{"compound": "CaCuBi", "space_group": "P63/mmc, no. 194", "method": "r2SCAN+rVV10", "EFG asymmetry (Bi)": 0.00, "magnitude of the Bi quadrupole coupling constant [MHz]": 147, "frequency of the uppermost Bi NQR line [MHz]": 24.5}
{"compound": "KPbVCl6", "space_group": "P312, no. 149", "method": "r2SCAN+U+rVV10", "electron DOS mass m_de [m_e]": 6.5, "effective density of states in the conduction band at 300 K [per cm³]": 4.2e+20, "splitting between the lowest CB and the next like-spin CB [eV]": 1.39, "separation between the spin-up and spin-down conduction band minima [eV]": 1.28, "m_h [m_e]": 2.4, "m_dh* [m_e]": 2.4}
{"compound": "CaPd5In2", "space_group": "Immm, no. 71", "method": "r²SCAN", "electronic DOS at the Fermi energy [per eV per atom]": 0.34}
{"compound": "Li2SrZrCl8", "space_group": "P-1, no. 2", "method": "r2SCAN+SOC", "spin-orbit-induced spin splitting in the valence band [meV]": 0.00, "spin-splitting parameter α of the valence band [eV Å]": 0.00, "conduction band spin-splitting energy [meV]": 0.00, "linear spin-splitting coefficient of the conduction band [eV Å]": 0.00}